When CuNa$_2$SbS$_4$ (No. 121) is calculated with PET-OMAD-S (machine-learned potential), the bulk modulus is 39 GPa. When ordered Sn$_{0.6}$Ge$_{0.4}$ (No. 44) (at 2 GPa) is calculated with HSE06, the density of states within about 0.2 eV of the Fermi energy is 0.025 states/eV per atom. When ordered Mg$_{0.5}$Hg$_{0.5}$S (No. 166) is calculated with SevenNet-0 (machine-learned potential), the enthalpy of formation is -0.73 eV atom⁻¹. When Ta4CuGa (I422) is calculated with MACE-MPA-0 (machine-learned potential), the enthalpy of formation is -0.10 eV atom⁻¹.